DFT results

rev-vdW-DF2 predicts that MoO<sub>2</sub>I<sub>2</sub>* + B* -> MoO<sub>2</sub>I* + BI* on Mo (321) (remark: this method puts whole depositions too far uphill) has a reaction energy relative to isolated adsorbed species, without coadsorbate interactions of 1.33 eV.
optB88-vdW//rev-vdW-DF2 gives the reaction Ru(cymene)(tmm)* + O* → Ru(cyclo[C(CH(CH3)2)CHCHC(CH2)CHCH])(tmm)* + OH* on Ru(0001) (cymene: p-cymene, tmm: trimethylenemethane) (remark: this method puts whole depositions too far uphill) a reaction energy relative to isolated adsorbed species, without coadsorbate interactions of -2.24 eV.
ωB97M-V//r2SCAN+rVV10 predicts that the reaction C4H4N* + H2 → pyrrole + H* at a full inhibitor layer of pyrrole (bound by pyrrole + OH* → C4H4N* + H2O; 2.7 per nm²) on amorphous Al2O3 with 7.2 OH per nm² (1.11 nm² cell) (remark: r2SCAN+rVV10 missed its lab check on layers' densities and losses; one patch of a glass that a learned potential made; the slab has a lower form) has an energy change of reaction from isolated reactants to adsorbed products of 0.76 eV, a net reaction energy with reactants and products at infinite separation of 1.54 eV and a reaction energy for desorption of the gaseous product of 0.78 eV.
r2SCAN+rVV10//rev-vdW-DF2 gives CH<sub>3</sub>CO* + O* -> CH<sub>2</sub>CO* + OH* on W (110) (remark: not checked against measurements) a reaction energy relative to isolated adsorbed species, without coadsorbate interactions of 1.08 eV.
RPBE//r2SCAN+rVV10 predicts that the etch step (*N)SiF3 + *Si-F → *N-*Si + SiF4(g), where the two that stay were already bonded before the step (SiF4 leaving, with a neighbour's F; once the site has reacted with 2 HF) on (0001) surface of β-Si<sub>3</sub>N<sub>4</sub> covered with 6.0 F/nm² and 6.0 NH/nm² (surface area of 1.50 nm² per cell) (remark: not checked against measurements; the product is barely a minimum) has a surface reaction energy before product desorption of 1.99 eV.
rev-vdW-DF2 predicts that loss of one H atom from adsorbed CH<sub>3</sub>CH<sub>2</sub>CH<sub>3</sub> to the surface, forming CH<sub>3</sub>CH<sub>2</sub>CH<sub>2</sub>* and H*, on Si-terminated MoSi<sub>2</sub>(112) in the tetragonal phase (remark: not checked against measurements) has a reaction energy relative to isolated adsorbed species, without coadsorbate interactions of -0.75 eV.
optB88-vdW//rev-vdW-DF2 gives *ZnF<sub>2</sub> → *ZnF + *F over Ir(111) (remark: this method puts whole depositions too far uphill) a reaction energy relative to isolated adsorbed species, without coadsorbate interactions of 0.07 eV.
HSE06-D3(BJ)//r2SCAN+rVV10 gives the reaction [C4H7O2]* + HfCp(NMe2)3 → NMe2* + [C4H7O2]Hf(C5H5)(NMe2)2 (HfCp(NMe2)3 = (cyclopentadienyl)tris(dimethylamido)hafnium) at a full inhibitor layer of butanoic acid (bound by nPrCOOH + OH* → C4H7O2* + H2O; 3.4 per nm²), less one molecule per cell, on a-SiO<sub>2</sub> (4.1 OH/nm²) (A = 1.45 nm² per cell) (remark: not checked against measurements; one patch of a glass that a learned potential made; the separated products may be too high; the slab has a lower form) a net reaction energy with reactants and products at infinite separation of -0.47 eV.
r2SCAN+rVV10//rev-vdW-DF2 predicts that decomposition of adsorbed (CH3)2NNH2 to adsorbed N(CH3)2 and adsorbed NH2 on Rh(111) with 6.0 preadsorbed N atoms per nm² (supercell area of 1.01 nm²) (remark: not checked against measurements; the layer has a lower arrangement that the search missed; the slab's lower magnetic state isn't used) has a reaction energy relative to isolated adsorbed species, without coadsorbate interactions of -0.45 eV.
optB88-vdW//r2SCAN+rVV10 predicts that the reaction Ru(tmm)(CO)3 → Ru(tmm)(CO)2* + CO* (Ru(tmm)(CO)3 = tricarbonyl(trimethylenemethane)ruthenium) at a full inhibitor layer of (dimethylamino)trimethylsilane (bound by SiMe3(NMe2) → SiC5H14N* + ½ H2; 2.0 per nm²) on pristine Co(0001) (A = 1.47 nm² per cell) (remark: not checked against measurements; the inhibitors move aside, over an unknown barrier) has an energy change of reaction from isolated reactants to adsorbed products of -2.01 eV.
RPBE//rev-vdW-DF2 predicts that CH<sub>2</sub>CN* dissociation to CHCN* + H* on the TiN(100) surface exposing both N and Ti (remark: not checked against measurements) has a reaction energy relative to isolated adsorbed species, without coadsorbate interactions of 1.27 eV.
optB88-vdW//r2SCAN+rVV10 predicts that the reaction Hf(NEtMe)4 → Hf(NEtMe)3* + NEtMe* (Hf(NEtMe)4 = tetrakis(ethylmethylamido)hafnium) at a full inhibitor layer of butanethiol (bound by BuSH → C4H9S* + ½ H2; 6.1 per nm²) on bare Cu(111) (1.48 nm² cell) (remark: not checked against measurements; a product has no bond to the surface, and might desorb; a surface atom is drawn up, over an unknown barrier; includes a rearrangement of the surface) has an energy change of reaction from isolated reactants to adsorbed products of 0.75 eV.